Crystal & Symmetry & Functional & net spin moment [μB/atom] \\
\hline
MgGd₃Co₈ & R3m, rhombohedral & PBE+U & 1.06 \\